First-principles data

| Formula | Space group | Functional | Average interband ε₂ between 800 and 2500 nm |
|---|---|---|---|
| CNb6P2 | P21/c | r2SCAN | 51 |
| CaP4Ru6 | P-6m2 | r2SCAN | 41 |
| Au2SbSe | Cm | r2SCAN | 16 |
| La3PS2 | P-3m1 | r2SCAN+rVV10 | 1.6 |
| BCa2P2Ru2 | C2/m | r2SCAN | 14 |
| Al9Ir3Sr2 | Cmcm | r2SCAN | 21 |
| GaPd5 | Cmmm | r2SCAN | 49 |
| Y2AuGe2 | P4/mbm | r2SCAN | 20 |